DFT results

PtPdTe₂Se₂ (space group Pm, monoclinic), neutral antisite Se on the Pd sublattice (SePd), 24 atoms per supercell, pure elements as reference / PET-OMat-S (machine-learned potential) / formation energy E_f 1.31 eV
rhombohedral BiAlO3 (space group R3c), neutral Al vacancy, 40-atom cell, from the pure elements / PET-OMat-S (machine-learned potential) / formation energy E_f 9.78 eV
Pb₂SnSe₃ (space group P3̄m1, trigonal), neutral Sn vacancy (VSn), 24 atoms per supercell, pure elements as reference / PBEsol / formation energy E_f 1.51 eV
GaAlN₂ (space group Cm, monoclinic), neutral Al self-interstitial (Alᵢ), 36 atoms per supercell, pure elements as reference / LDA (remark: doubtful: it includes the strain energy of another functional's geometry) / formation energy E_f 6.91 eV
Al₂AsP (space group P4̄m2, tetragonal), neutral As vacancy (VAs), 32 atoms per supercell, pure elements as reference / LAK (remark: doubtful: it includes the strain energy of another functional's geometry) / formation energy E_f 4.53 eV
TaWMo₂S₈ (space group P3m1, trigonal), neutral antisite Ta on the Mo sublattice (TaMo) (site 1 of 2), 36 atoms per supercell, pure elements as reference / SevenNet-0 (machine-learned potential) (remark: doubtful: it includes the strain energy of another functional's geometry) / formation energy E_f -0.31 eV
CdI2-type MgI₂ (space group P3̄m1, trigonal), neutral Mg vacancy (VMg), I-rich environment, 27 atoms per supercell / LDA (remark: doubtful: it includes the strain energy of another functional's geometry) / formation energy E_f -0.06 eV
BiSb₃Se₃Te₃ (space group Cm, monoclinic), neutral Se self-interstitial (Seᵢ), 30 atoms per supercell, pure elements as reference / LDA (remark: doubtful: it includes the strain energy of another functional's geometry) / formation energy E_f 1.10 eV
Mg₄ZnO₅ (space group C2/m, monoclinic), neutral O vacancy (VO) (next to 6 Mg), 30 atoms per supercell, pure elements as reference / vdW-DF (remark: doubtful: it includes the strain energy of another functional's geometry) / formation energy E_f 7.32 eV
La₂Y₂Lu₂O₉ (space group P3m1, trigonal), neutral antisite Lu on the La sublattice (LuLa) (site 2 of 2), 45 atoms per supercell, pure elements as reference / r2SCAN (remark: doubtful: it includes the strain energy of another functional's geometry) / formation energy E_f -0.44 eV
MgMn₃Te₄ (space group P4̄m2, tetragonal), neutral antisite Mn on the Mg sublattice (MnMg), 32 atoms per supercell, pure elements as reference / PBEsol / formation energy E_f 1.74 eV
In₄Ga₂P₃As₃ (space group Cm, monoclinic), neutral P vacancy (VP) (site 3 of 3), 36 atoms per supercell, pure elements as reference / r2SCAN (remark: doubtful) / formation energy E_f 2.74 eV
HfTaSe₄ (space group P3̄m1, trigonal), neutral antisite Hf on the Ta sublattice (HfTa), 24 atoms per supercell, pure elements as reference / rev-vdW-DF2 (remark: doubtful) / formation energy E_f -1.66 eV
GaAlO₃ (space group R32, rhombohedral), neutral Al vacancy (VAl), 40 atoms per supercell, pure elements as reference / MACE-MPA-0 (machine-learned potential) / formation energy E_f 11.83 eV
rutile GeO₂ (space group P4₂/mnm, tetragonal), neutral O vacancy (VO), Ge-rich environment, 24 atoms per supercell / LDA / formation energy E_f 2.22 eV
Sc₂AuGaTe₅ (space group P3m1, trigonal), neutral Au self-interstitial (Auᵢ), 36 atoms per supercell, pure elements as reference / rev-vdW-DF2 / formation energy E_f 0.00 eV
Sc₂MnGeTe₅ (space group P3m1, trigonal), neutral Mn vacancy (VMn), 36 atoms per supercell, pure elements as reference / LDA (remark: doubtful: it includes the strain energy of another functional's geometry) / formation energy E_f -0.75 eV
AlB₄P₅ (space group Cm, monoclinic), neutral P vacancy (VP) (site 4 of 5), 30 atoms per supercell, pure elements as reference / PW91 (remark: doubtful: it includes the strain energy of another functional's geometry) / formation energy E_f 4.97 eV
LuScSi2O7 (space group C2), neutral Lu interstitial, 33-atom cell, from the pure elements / PBEsol (remark: doubtful) / formation energy E_f 3.69 eV
CsRbFCl (space group P4mm, tetragonal), neutral Cl vacancy (VCl), 32 atoms per supercell, pure elements as reference / SevenNet-0 (machine-learned potential) / formation energy E_f 2.48 eV
Al₄As₃P (space group P4̄3m, cubic), neutral interstitial H atom (Hᵢ), 32 atoms per supercell, pure elements as reference / PBEsol / formation energy E_f 1.86 eV
SrCu₂As₂ (space group I4/mmm, tetragonal), neutral antisite As on the Cu sublattice (AsCu), 25 atoms per supercell, pure elements as reference / PET-OMAD-S (machine-learned potential) / formation energy E_f 1.59 eV
ζ′-Au₅Sn, neutral Au vacancy (VAu) (next to 9 Au and 3 Sn), Au-rich environment, 24 atoms per supercell / PBEsol / formation energy E_f 0.33 eV
Cu₃In₂GaSe₆ (space group P4̄m2, tetragonal), neutral antisite In on the Cu sublattice (InCu) (site 2 of 2), 24 atoms per supercell, pure elements as reference / LDA (remark: doubtful: it includes the strain energy of another functional's geometry) / formation energy E_f 1.18 eV
SnSi₃ (space group P4̄m2, tetragonal), neutral interstitial O atom (Oᵢ), Sn-rich environment, 32 atoms per supercell / SevenNet-0 (machine-learned potential) (remark: doubtful) / formation energy E_f -2.52 eV
CuPt-ordered Ga2PAs (space group R3m), neutral P vacancy, 28-atom cell, from the pure elements / PBEsol / formation energy E_f 3.48 eV
KMgAs (space group Pmmn, orthorhombic), neutral K vacancy (VK), 24-atom supercell, -3% in-plane biaxial strain, (100)-oriented in the ordered crystal's frame, pure-element reservoirs / PBE / formation energy E_f 1.67 eV
Zn₆SSe₅ (space group P1, triclinic), neutral Zn vacancy (VZn) (site 4 of 6), 24 atoms per supercell, pure elements as reference / PET-OMat-S (machine-learned potential) / formation energy E_f 3.23 eV
β-HfNCl, neutral Cl vacancy (VCl), 24 atoms per supercell, pure elements as reference / SevenNet-l3i5 (machine-learned potential) (remark: doubtful: it includes the strain energy of another functional's geometry) / formation energy E_f 3.12 eV
HfZrTi₂O₈ (space group P2, monoclinic), neutral interstitial Cu atom (Cuᵢ), 36 atoms per supercell, pure elements as reference / PBE / formation energy E_f 2.57 eV
TaSTe (space group I4̄m2, tetragonal), neutral Ta self-interstitial (Taᵢ), 24 atoms per supercell, pure elements as reference / RPBE (remark: doubtful: it includes the strain energy of another functional's geometry) / formation energy E_f -0.44 eV
MgZnO₂ (space group R3̄m, rhombohedral), neutral antisite Mg on the Zn sublattice (MgZn), 28 atoms per supercell, pure elements as reference / vdW-DF-cx (remark: doubtful: it includes the strain energy of another functional's geometry) / formation energy E_f -2.74 eV